Computed values

When a Ga atom (neighbours O at 1.84, 1.87, 1.91, 2.05 and 2.08 Å; nearest metal Ga at 2.97 Å; 3.73 Å from the defect) at an O vacancy (charge +1; the missing O was bonded to 3 Ga; nearest metals Ga at 1.7 Å, Ga at 1.7 Å, Ga at 1.8 Å, Ga at 3.7 Å and Ga at 3.7 Å) in am-Ga2O3 is calculated with HSE06 on r²SCAN geometries (remark: not checked against measurements; a learned potential made the glass; this method's Ga and In couplings were 30 to 70% too small in two measured radicals; the isotropic part lacks core polarization; this form is never the stable one in HSE06), the Ga-69 isotropic HFCC is 39.7 MHz, the smallest-magnitude principal value of the ⁶⁹Ga hyperfine tensor is 35.7 MHz, the principal value of A(⁶⁹Ga) with the second-largest magnitude is 35.9 MHz and the gallium-69 principal hyperfine parameter A of largest magnitude is 47.6 MHz.
When a Ga atom (neighbours O at 1.83, 1.86 and 1.87 Å; nearest metal Zn at 2.91 Å; 1.9 Å from the defect) with the most spin in its sphere at an O vacancy (charge +1; the missing O was bonded to 2 Ga and 1 Zn; nearest metals Zn at 1.8 Å, Ga at 1.9 Å, Ga at 2.3 Å, Ga at 2.9 Å and Ga at 3.6 Å) in non-crystalline In–Ga–Zn oxide with [In]:[Ga]:[Zn] = 1:2:1 is calculated with LAK on r²SCAN geometries (remark: not checked against measurements; a learned potential made the glass; the isotropic part lacks core polarization; this form is never the stable one in HSE06), the Ga-69 isotropic HFCC is 1966 MHz, the smallest-magnitude principal value of the ⁶⁹Ga hyperfine tensor is 1891 MHz, the principal value of A(⁶⁹Ga) with the second-largest magnitude is 1893 MHz and the gallium-69 principal hyperfine parameter A of largest magnitude is 2112 MHz.
We ran HSE06 on r²SCAN geometries on a Ga atom (neighbours O at 1.82, 1.84, 1.86 and 1.89 Å; nearest metal Ga at 2.84 Å; 2.54 Å from the defect) at interstitial H (charge 0; as H on metal; nearest metals Ga at 2.0 Å, Ga at 2.1 Å, Ga at 2.3 Å, Ga at 2.5 Å and Ga at 3.0 Å) in amorphous oxide of Ga and Zn in the atomic ratio 5:1 (remark: a learned potential made the glass; this method's Ga and In couplings were 30 to 70% too small in two measured radicals; the isotropic part lacks core polarization; this form is never the stable one in HSE06) and found that its Ga-69 isotropic HFCC is -35.5 MHz, its smallest-magnitude principal value of the ⁶⁹Ga hyperfine tensor is -34.6 MHz, its principal value of A(⁶⁹Ga) with the second-largest magnitude is -34.6 MHz and its gallium-69 principal hyperfine parameter A of largest magnitude is -37.3 MHz.
When a Ga atom (neighbours O at 1.83, 1.84 and 1.97 Å; nearest metal Zn at 2.70 Å; 1.96 Å from the defect) with the most spin in its sphere at an O vacancy (charge +1; the missing O was bonded to 3 Ga; nearest metals Ga at 1.5 Å, Ga at 2.0 Å, Ga at 2.9 Å, Zn at 3.4 Å and Ga at 3.5 Å) in amorphous oxide of Ga and Zn in the atomic ratio 2:1 is calculated with LAK on r²SCAN geometries (remark: not checked against measurements; a learned potential made the glass; the isotropic part lacks core polarization; this form is never the stable one in HSE06), the Ga-69 isotropic HFCC is 1085 MHz, the smallest-magnitude principal value of the ⁶⁹Ga hyperfine tensor is 1019 MHz, the principal value of A(⁶⁹Ga) with the second-largest magnitude is 1023 MHz and the gallium-69 principal hyperfine parameter A of largest magnitude is 1214 MHz.